Computed values

When carbon substituting for oxygen together with added hydrogen near the amorphous HfO$_2$/amorphous In$_2$O$_3$ interface (6.4 Å into the amorphous In2O3 from interface 1) is calculated with HSE06 (remark: one site in one model; includes a wider rearrangement of the stack; an unsure charge correction; its depth differs with its charge; not checked against measurements), the reaction energy of passivation with H$_2$ as the atomic reservoir, E$_F$ at midgap of amorphous In$_2$O$_3$ (negative if exothermic) is -2.31 eV.
When C on N's site with added H near the interface of Al2O3 on GaN(0001) (6.1 Å into the GaN from interface 2, the N face, (000-1), of GaN against Al2O3) is calculated with HSE06 (remark: one site in one model; not checked against measurements), the ΔE(passivation) with H$_2$ molecules as the source or sink of atoms, for ε$_F$ at midgap in GaN (negative values exothermic) is -0.29 eV.
When C on Si's site with added H near the interface of nitrided SiO2 on 4H-SiC(11-20) (2.3 Å into the 4H-SiC from interface 1) is calculated with HSE06 (remark: one site in one model; the passivant doesn't stay bonded at the defect; not checked against measurements), the energy of the passivation reaction with atoms taken from or returned to H$_2$ molecules, for a Fermi level in the middle of the 4H-SiC band gap (negative when exothermic) is -0.25 eV.
We ran HISS on a Si vacancy with added H near the interface of HfO2/SiO2 on Si0.75Ge0.25(001) strained to Si (3.1 Å into the Si0.75Ge0.25 from interface 1, the upper (001) face of Si0.75Ge0.25 against SiO2) (remark: one site in one model; a nearby site is lower; a lower state of another sort isn't counted; not checked against measurements) and found that its ΔE(passivation) with H$_2$ molecules as the source or sink of atoms, for ε$_F$ at midgap in Si$_{0.75}$Ge$_{0.25}$ (negative values exothermic) is -1.18 eV.
When an O dangling bond (backed by one Si) with added H near the interface of SiO2 on Si(110) (model 2) (3.6 Å into the amorphous SiO2 from interface 2) is calculated with r2SCAN (remark: one site in one model; a lower structure may be missing; the same calculation in HSE06 missed its lab check), the E(products) − E(reactants) for passivation by atom exchange with molecular H$_2$, with ε$_F$ at silicon midgap is -2.09 eV.
We ran HSE06+D3(BJ) on an O vacancy with added 2 H near the interface of amorphous SiO2 on monolayer MoS2 (1.8 Å into the amorphous SiO2 from interface 1) (remark: one site in one model; not checked against measurements) and found that its E$_{pass}$ with H$_2$ molecules, E$_F$ at midgap of monolayer MoS$_2$, negative means exothermic is -1.77 eV.
When Fe on Ga's site with added H near the interface of SiO2 on the polar faces of GaN (3.2 Å into the GaN from interface 1, the Ga face, (0001), of GaN against SiO2) is calculated with HSE06 (remark: one site in one model; its depth differs with its charge; not checked against measurements), the ΔE(passivation) with H$_2$ molecules as the source or sink of atoms, for ε$_F$ at midgap in GaN (negative values exothermic) is -0.22 eV.
When O vacancy with added H near the amorphous Al$_2$O$_3$/amorphous InGaZnO$_4$ interface (1.2 Å into the amorphous Al2O3 from interface 1) is calculated with HISS (remark: one site in one model; the defect moves or rebonds away from this site; a lower structure may be missing; the passivant doesn't stay bonded at the defect; includes a wider rearrangement of the stack; its depth differs with its charge; not checked against measurements), the reaction energy of passivation with H$_2$ as the atomic reservoir, E$_F$ at midgap of amorphous InGaZnO$_4$ (negative if exothermic) is -1.91 eV.
We ran HSE06 on silicon substituting for hafnium together with added hydrogen near the amorphous HfO$_2$/amorphous InGaZnO$_4$ interface (2.6 Å into the amorphous HfO2 from interface 1) (remark: one site in one model; includes a wider rearrangement of the stack; not checked against measurements) and found that its reaction energy of passivation with H$_2$ as the atomic reservoir, E$_F$ at midgap of amorphous InGaZnO$_4$ (negative if exothermic) is -1.90 eV.